Calculated properties

Compound  Space group  Method  S–neighbour distance averaged over the 11 closest atoms [angstrom]  Te–neighbour distance averaged over the 11 closest atoms [angstrom]
Zr2O2TeS  P21  GGA-PBE  3.018  3.108